At the DFT-r2SCAN level, S_i in NiAl (nickel monoaluminide) in Pm-3m (another low site, S next to 4 Ni and 2 Al, 1.51 Å from the nearest ideal Al site) shows a vibrational energy ħω of S in the fixed host (lowest of three modes) of 38 meV, a vibrational energy ħω of S in the fixed host (middle of three modes) of 44 meV and a vibrational energy ħω of S in the fixed host (highest of three modes) of 59 meV. At the DFT-r2SCAN level, interstitial S (S_i) diffusion in TiN (titanium mononitride) in Fm-3m (at rest S takes a site of N and pushes that atom out, at the highest saddle for diffusion in three dimensions, S next to 2 N and 2 Ti) shows a vibrational energy ħω of S in the fixed host (lower of two modes across the path) of 32 meV and a vibrational energy ħω of S in the fixed host (higher of two modes across the path) of 90 meV. At the DFT-r2SCAN level, S_i in TiAl (titanium monoaluminide) in P4/mmm (most stable site, S next to 4 Ti and 2 Al) (remark: run without spin, though r2SCAN would give the crystal moments) shows a vibrational energy ħω of S in the fixed host (lowest of three modes) of 40 meV, a vibrational energy ħω of S in the fixed host (middle of three modes) of 57 meV and a vibrational energy ħω of S in the fixed host (highest of three modes) of 57 meV. At the DFT-r2SCAN level, interstitial S in Rh in Fm-3m (most stable site, S next to 6 Rh) shows a vibrational energy ħω of S in the fixed host (lowest of three modes) of 57 meV, a vibrational energy ħω of S in the fixed host (middle of three modes) of 57 meV and a vibrational energy ħω of S in the fixed host (highest of three modes) of 57 meV. According to DFT-r2SCAN, S_i in CoAl (cobalt monoaluminide) in Pm-3m (most stable site, S next to 4 Co and 2 Al) (remark: run without spin, though r2SCAN would give the crystal moments) has a vibrational energy ħω of S in the fixed host (lowest of three modes) of 44 meV, a vibrational energy ħω of S in the fixed host (middle of three modes) of 59 meV and a vibrational energy ħω of S in the fixed host (highest of three modes) of 65 meV. At the DFT-r2SCAN level, the bound S–vacancy pair, with the vacancy on the Ru site, in RuSi (ruthenium monosilicide) in Pm-3m (S next to 6 Si and 2 Ru) shows a vibrational energy ħω of S in the fixed host (lowest of three modes) of 30 meV, a vibrational energy ħω of S in the fixed host (middle of three modes) of 32 meV and a vibrational energy ħω of S in the fixed host (highest of three modes) of 40 meV. According to DFT-r2SCAN, S trapped at a vacancy of Sc in Al3Sc in Pm-3m (S next to 4 Al and 1 Sc) has a vibrational energy ħω of S in the fixed host (lowest of three modes) of 26 meV, a vibrational energy ħω of S in the fixed host (middle of three modes) of 31 meV and a vibrational energy ħω of S in the fixed host (highest of three modes) of 31 meV. At the DFT-r2SCAN level, S migration by the interstitial mechanism in Mo in Im-3m (at the highest saddle for diffusion in three dimensions, S next to 6 Mo) shows a vibrational energy ħω of S in the fixed host (lower of two modes across the path) of 59 meV and a vibrational energy ħω of S in the fixed host (higher of two modes across the path) of 64 meV. At the DFT-r2SCAN level, S_i in Ir (iridium) in Fm-3m (most stable site, S next to 6 Ir) shows a vibrational energy ħω of S in the fixed host (lowest of three modes) of 61 meV, a vibrational energy ħω of S in the fixed host (middle of three modes) of 61 meV and a vibrational energy ħω of S in the fixed host (highest of three modes) of 61 meV. According to DFT-r2SCAN, the bound S–vacancy pair, with the vacancy on the Si site, in TiSi2 (titanium disilicide) in Fddd (S next to 5 Ti and 7 Si) has a vibrational energy ħω of S in the fixed host (lowest of three modes) of 29 meV, a vibrational energy ħω of S in the fixed host (middle of three modes) of 29 meV and a vibrational energy ħω of S in the fixed host (highest of three modes) of 36 meV. At the DFT-r2SCAN level, vacancy-trapped sulfur in W (wolfram) in Im-3m (S next to 9 W) shows a vibrational energy ħω of S in the fixed host (lowest of three modes) of 23 meV, a vibrational energy ħω of S in the fixed host (middle of three modes) of 25 meV and a vibrational energy ħω of S in the fixed host (highest of three modes) of 25 meV. At the DFT-r2SCAN level, S_i in IrAl in Pm-3m (most stable site, S next to 2 Al and 3 Ir) (remark: the real crystal is probably full of vacancies, unlike this ideal one) shows a vibrational energy ħω of S in the fixed host (lowest of three modes) of 30 meV, a vibrational energy ħω of S in the fixed host (middle of three modes) of 60 meV and a vibrational energy ħω of S in the fixed host (highest of three modes) of 68 meV.